First-principles data

1. amorphous SiO2 with 4.1 OH/nm², reaction O-[C3H9Si]* + Hf(MeCp)2Me2 → O-Hf(MeCp)2Me* + [C3H9Si]Me (Hf(MeCp)2Me2 = dimethylbis(methylcyclopentadienyl)hafnium) at a full inhibitor layer of (dimethylamino)trimethylsilane (bound by SiMe3(NMe2) + H* → SiC3H9* + C2H7N; 2.8 per nm²), less one molecule per cell,, 1.45 nm² periodic slab model: ωB97M-V//r²SCAN+rVV10 (remark: not checked against measurements; a higher saddle may lie on the way; from a constrained structure, not a true saddle; one patch of a glass that a learned potential made; the slab has a lower form) ETS relative to the separated reactants 2.38 eV, transition-state energy relative to the adsorbed state 3.33 eV
2. reaction Mo((CH3)3CN)2(C2H5)Cl* + H* → Mo((CH3)3CN)2Cl* + C2H6* on Mo(110): harmonic transition-state theory on optB88-vdW//rev-vdW-DF2 (remark: the same calculation in rev-vdW-DF2 missed its lab check on barriers; a bond is so stretched that an adsorbate may be little more than its pieces; the barrier may be far too high, as the path may not begin at the reactant's lowest pose) log10 of the forward rate constant in site⁻¹ s⁻¹ at 200 °C and unit coverages 0.3, log10 of the forward rate constant in site⁻¹ s⁻¹ at 300 °C and unit coverages 2.5, log10 of the forward rate constant in site⁻¹ s⁻¹ at 400 °C and unit coverages 4.0
3. reaction Ti(cyclo[CCHCHCHCH])(Cp)* → Ti(Cp)* + cyclo[CCHCHCHCH]* on Si-terminated TiSi(210) (axes b < c < a): r²SCAN+rVV10//rev-vdW-DF2 (remark: this method puts whole depositions too far uphill) ΔE of reaction with adsorbates at infinite separation 0.04 eV
4. a-In-Zn-O (cation ratio In:Zn = 5:1), O atom (bonded to 4 In at 2.05 to 2.21 Å), melt-quench model no. 1, without defects: HSE06 on r²SCAN geometries (remark: such values missed their lab check; a learned potential made the glass) ¹⁷O NMR quadrupolar coupling parameter C_Q -1.53 MHz
5. gas-phase dissociative electron attachment e⁻ + InCl2(OPh) → InCl2 + OPh⁻: PBE0-D3(BJ)//ωB97X-D3(BJ) (remark: not checked against measurements) thermodynamic threshold energy at 0 K -0.10 eV
6. amorphous In-Zn oxide (In:Zn = 1:3), O atom (bonded to 1 In and 3 Zn; 2.53 Å from the defect) at interstitial H (charge -1; as H on metal; nearest metals Zn at 1.6 Å, Zn at 1.8 Å, In at 2.2 Å, Zn at 2.6 Å and Zn at 3.4 Å): HSE06 on r²SCAN geometries (remark: such values missed their lab check; a learned potential made the glass; usually not the lowest form at this charge; includes a lasting rearrangement of the glass) ¹⁷O NMR quadrupolar coupling parameter C_Q 1.18 MHz
7. Ge-Ge bond-breaking attack of OH⁻(aq) on the GeF3-GeH3 cluster model of germanium, 1 M etchant, 3 more waters treated explicitly, associative channel: LC-ωPBE-D3(BJ)/SMD//B3LYP-D4 (remark: this method missed its lab check; ωB97M-V's barriers for Ge and SiGe are far above those from measured etch rates) activation free energy at 25 °C (largest rise from the reactants or any earlier minimum) 147.5 kJ/mol, log10 of the Eyring rate constant per bond (s⁻¹) at 25 °C and 1 M etchant -13.1
8. MoSi2, [1-11] step on the (110) surface, C11b structure, unreconstructed, one layer high, from the vicinal (3 2 -1) surface with terraces 9.8 Å wide, third lowest-energy edge termination in PBEsol at midway chemical potentials, whose least coordinated atom is Mo with 5 neighbours, with 1 fewer Si atom per period than the crystal and its terraces would have: DFT (PBEsol) (remark: the same calculation in r2SCAN+rVV10 missed its lab check) step formation energy per period at chemical potentials midway between the elemental limits 1664 meV, step energy per unit length at chemical potentials midway between the pure-element limits 368.5 meV/Å, molybdenum-rich step-edge formation energy per repeat (μ_Mo at its pure-element value) 1211 meV, silicon-rich step-edge formation energy per repeat (μ_Si at its pure-element value) 2116 meV
9. dissociation of adsorbed CH3CH(CH3)NH into adsorbed CH3CH(CH3)N and H on the Al/Ni-terminated NiAl(110) surface: rev-vdW-DF2 (remark: not checked against measurements) ΔE of reaction with adsorbates at infinite separation -0.22 eV
10. amorphous Si3N4, reaction Si-N + HCl → Si-Cl + H-N of one molecule with one Si-N bond, at one 1.65 Å bond picked as typical, with the attacked Si bonded to 4 N, and the leaving N to 2 Si at an angle of 129° to the bond: r²SCAN+rVV10 (remark: this method missed its lab check on reaction energies; a learned potential made the glass; other bonds change too; the molecule splits at another bond first; the attacked bond doesn't fully break) overall reaction energy from the free gas molecule and guest-free glass to the product (negative if downhill) 1.66 eV
11. low-density amorphous structure of InGaZnO4 at 4.75 grams per cubic centimetre, O atom (bonded to 1 In, 1 Ga and 1 Zn; 2.06 Å from the defect) at an O vacancy holding two H (charge +2; as one H on metal and a hydroxyl; the missing O was bonded to 2 In and 1 Ga; nearest metals Ga at 1.7 Å, In at 2.0 Å, In at 2.3 Å, In at 3.6 Å and Zn at 4.6 Å): LAK on r²SCAN geometries (remark: such values missed their lab check; a learned potential made the glass) ¹⁷O NMR quadrupolar coupling parameter C_Q 3.94 MHz
12. reaction [Fe(H2O)6]³⁺ + C3H2O4²⁻ ⇌ [Fe(C3H2O4)(H2O)4]⁺ + 2 H2O in aqueous solution, ligand, in any protonation state: malonate: ωB97M-V/SMD//B3LYP-D4 with no outer waters (remark: this method missed its lab check; the method's mean absolute error on like measurements is 8.1 log units) log K for binding at 25 °C 27.9, ΔrG° at 25 °C -159.0 kJ/mol
13. orthorhombic RhSi (Pnma), (1 0 1) facet, outer planes as cut: Rh2/Si/Si/Si at depths of 0.0/0.2/0.7/1.8 Å, axes: 5.6 × 3.1 × 6.4 Å: optB88-vdW//rev-vdW-DF2 (remark: not checked against measurements) E_surf 2.1 J/m²
14. wurtzite Al0.75Sc0.25N with Ga on 8.33% of the cation sites, (0001) film at +2% biaxial strain, one quasi-random Al32Sc12Ga4N48 cell, lowest unconstrained path found for polarization reversal in 48 formula units: r²SCAN+rVV10 (remark: not checked against measurements) barrier height for polarization switching 61.2 meV per formula unit
15. superlattice built from repeated rutile TiO2/SnO2 (110) bilayers, alternating 2 and 1 cation layers, stress-free, space group P2/m: r²SCAN+rVV10 (remark: not checked against measurements; the rutile cell can't hold a distortion that may lower it) effective coordination number of Sn 6, maximum atomic displacement of Sn relative to its ideal position 0.00 Å, maximum atomic displacement of O relative to its ideal position 0.08 Å
16. fcc Rh(111)/N-terminated NaCl-type TiN(111) (3 atomic layers)/fcc Rh(111) stack, stack listed bottom to top, 9:7:9 surface unit cells, maximum strain 1.2%, twist between close-packed rows of successive crystals 19° then 19°, leads aligned: LAK + Landauer transport (remark: the same calculation in r2SCAN missed its lab check on sharp joins of pure metals; an idealized interface) area-normalized resistance 3.13 fΩ m², mean electron reflectivity 87.5 %, conductance per area from the Landauer formula 0.2792 ×10¹⁵ S/m²